Calculated properties

BaLaNO [R3m, rhombohedral] by MACE-MPA-0 (machine-learned potential) -> bulk modulus 85 GPa
Pb3HgTe4 [P4/mmm, tetragonal] by PET-MAD-S 1.6 (machine-learned potential) -> bulk modulus 39 GPa
Ba2AuAs [R3m, rhombohedral] by MACE-MPA-0 (machine-learned potential) -> bulk modulus 23 GPa
CaRhAl4Si2 [P4/mmm] by PBEsol -> bulk modulus 97 GPa
CoAl2 [P4/mmm, tetragonal] by PBEsol -> bulk modulus 132 GPa
YInSc2Ga2N6 [Cm, monoclinic] by PET-OMat-S (machine-learned potential) -> bulk modulus 90 GPa
Mg2Zn4Se3S2Te [P1, triclinic] by PBEsol -> bulk modulus 59 GPa
Ga2Al2As3Sb [Amm2, orthorhombic] by PET-MAD-S 1.6 (machine-learned potential) -> bulk modulus 63 GPa
TiAg5 [P4/mmm, tetragonal] by EAM (force field) -> bulk modulus 104 GPa
Ti2PtAl3 [R-3m] by HSE06 -> bulk modulus 152 GPa
IrNiGe4 [P4/mmm, tetragonal] by HSE06 -> bulk modulus 144 GPa
Be2Hg2Se3Te [R3m, rhombohedral] by N12 -> bulk modulus 51 GPa
CaMgPtGaO6 [R3, rhombohedral] by MACE-MPA-0 (machine-learned potential) -> bulk modulus 141 GPa
Y2Pt3NiAl2 [P3m1, trigonal] by PBEsol -> bulk modulus 129 GPa
GdIr3Pt2 [P6/mmm, hexagonal] by HSE06 -> bulk modulus 240 GPa
Ru4RhAg [P-6m2, hexagonal] by PBEsol -> bulk modulus 267 GPa
FrRbNa2OBr2 [I4mm] by LDA -> bulk modulus 19 GPa
Pb3Cd2SeTe4 [R-3m, rhombohedral] by PBEsol -> bulk modulus 51 GPa
Cu2NiCo [P4/mmm] by HSE06 -> bulk modulus 132 GPa
CaScSb [I4/mmm, tetragonal] by r2SCAN -> bulk modulus 52 GPa
YAu2Si2 [I4/mmm] by PET-OMAD-S (machine-learned potential) -> bulk modulus 122 GPa
GdSnO [P4/nmm, tetragonal] by HSE06 -> bulk modulus 72 GPa
GeBiSe3 [P-31m, trigonal] by rVV10 -> bulk modulus 29 GPa
CdHg5Se3Te3 [P3m1, trigonal] by PBEsol -> bulk modulus 45 GPa
PtSn2S3Se3 [P3m1, trigonal] by rVV10 -> bulk modulus 42 GPa
LaSc2Ni [P4/mmm, tetragonal] by PET-OMat-S (machine-learned potential) -> bulk modulus 50 GPa
Sc6Bi2SbS3 [C2/m, monoclinic] by PET-MAD-S 1.6 (machine-learned potential) -> bulk modulus 76 GPa
PtRh2Cd [Cmmm, orthorhombic] by PET-MAD-S 1.6 (machine-learned potential) -> bulk modulus 199 GPa
Ni3InSn2 [P6/mmm, hexagonal] by PBEsol -> bulk modulus 128 GPa
ZrNiCuZn [F-43m, cubic] by PET-OMat-S (machine-learned potential) -> bulk modulus 133 GPa
Ga6PAs4Sb [Pmm2, orthorhombic] by PET-OMAD-S (machine-learned potential) -> bulk modulus 63 GPa
LiLa2CuO2Se2 [P-4m2] by MACE-MPA-0 (machine-learned potential) -> bulk modulus 69 GPa